Q: What does the study of adsorption in HSE06+D4 (starting from r2SCAN's structures) give for the (100) surface of AlV3O9 [C2/c]?
A: The HSE06-D4 adsorption energy of NH3 is -1.72 eV.